Simulation summary

| Formula | Case | Functional | Remark | Gibbs energy barrier at 25 °C (largest rise from the reactants or any minimum reached first) [kJ/mol] | Log10 of the Eyring rate per bond in s⁻¹ (25 °C, 1 mol/L of etchant) |
|---|---|---|---|---|---|
| aqueous cleavage of the Si-B bond of Si(OH)3-BH3⁻ (a cluster model of boron-doped silicon) by F⁻ | 3 further explicit waters, etchant at 1 mol/L, dissociative path | ωB97M-V/C-PCM//B3LYP-D4 | this method missed its lab check; continuum solvation is poor at so high a charge | 153.9 | -14.2 |
| aqueous Si-Si cleavage reaction between HF and the Si(SiH3)(OH)2-SiH3 cluster model of silicon | no further explicit waters, etchant at 1 mol/L, direct path with no adduct | DLPNO-CCSD(T)/CBS//B3LYP-D4 plus ωB97M-V/SMD solvation | this method missed its lab check | 168.3 | -16.7 |